DFT results

At the PBEsol on r2SCAN+rVV10 geometries level, a (111) superlattice composed of the perovskites CaTiO₃ and CaHfO₃ (stacking 2/2, all stresses relaxed, Pc structure, pc axes sorted a ≤ b ≤ c) (remark: not checked against measurements) shows a ⟨Z*_aa⟩ of Hf of 6.00 e, a mean hafnium dynamical effective charge along the b axis of 6.07 e, a site-averaged BEC of Hf along c of 6.07 e, a ⟨Z*_aa⟩ of O of -2.86 e, a mean oxygen dynamical effective charge along the b axis of -2.89 e and a site-averaged BEC of O along c of -2.89 e.